## monoclinic ZrO2 (P21/c), Ca on Zr's site next to Ta on Zr's site, charge -2, spin 1/2, about C1 symmetry, nucleus: Zr with 7 O at 2.06 to 2.27 Å, 3.43 Å from the atom with the most spin
DD-PBE0 on HSE06 geometries results
remark: hardly checked against measurements for such a metal; the isotropic part is numerically unsure by about 3 MHz; the isotropic part lacks core polarization
isotropic ⁹¹Zr hyperfine coupling a: -11.1 MHz